Simulation summary

reaction cyclo[C(CH3)(Si)CHCHCHCH]* → (MeCp)* + Si* on Si-terminated ZrSi2(021) (axes c < a < b) | rev-vdW-DF2 | dTS(C-Si), breaking bond 2.37 Å | magnitude of the imaginary vibrational wavenumber at the saddle point, slab kept rigid 46 1/cm | Bader charge on the adsorbate in the transition state (net) -0.41 e | zero-point energy correction to the forward activation energy -0.02 eV